Simulation summary

According to ωB97M(2) with measured sublimation enthalpies, the reaction Co(Me-amd)2(g) → Co(s) + 2 CH3CN(g) + C2H4(g) + 2 HCN(g) + 3 H2(g) (Me-amd: N,N'-dimethylacetamidinate) (remark: the same calculation in ωB97M-V missed its lab check) has a reaction enthalpy at 298 K of 3.56 eV.
At the r2SCAN+rVV10 with HSE06 band edges level, nitrogen substituting for sulfur in 1T-hafnium disulphide (under the most favourable growth conditions for the dopant, Δμ_N = -1.03 eV and Δμ_S = -0.88 eV relative to the elemental phases) (remark: not checked against measurements) shows a ΔE_f(q = +1) with the Fermi energy at the VBM of 2.48 eV, a ΔE_f(q = -1) with the Fermi energy at the VBM of 2.16 eV and a defect formation energy E^f for a mid-gap Fermi level of 1.23 eV.
According to r2SCAN+rVV10, one Sr atom on free-standing monolayer h-BN with a single B vacancy (at the transition state for passing through) has a distance from the sheet's mid-plane of 0.14 Å, a Bader charge of Sr of 1.49 e, a Hirshfeld moment on Sr of 0.08 μ_B, a net spin moment of 1 μ_B, a shortest Sr-N distance of 2.16 Å and a shortest Sr-B distance of 2.60 Å.
According to transition-state theory on ωB97M-V//r2SCAN+rVV10, the reaction O-H* + Hf(NMe2)4 → O-Hf(NMe2)3* + HNMe2 (Hf(NMe2)4 = tetrakis(dimethylamido)hafnium) at a full inhibitor layer of 1,3-diisopropylimidazol-2-ylidene (bound by IiPr + H* → C9H17N2*; 0.7 per nm²) on amorphous SiO2 with 4.1 OH per nm² (1.45 nm² cell, gas at 10 Pa) (remark: not checked against measurements; from a constrained structure, not a true saddle; one patch of a glass that a learned potential made; the slab has a lower form; with estimated vibrations) has an Arrhenius parameter E_a for the rate constant from the adsorbed state at 250 °C of 0.41 eV, a base-10 logarithm of the unimolecular rate constant from the adsorbed state in s⁻¹ at 250 °C of 9.1, a log10(k_rev/s⁻¹) at 250 °C of 1.3 and a log10 γ (γ = reaction probability per collision) at 250 °C of -0.1.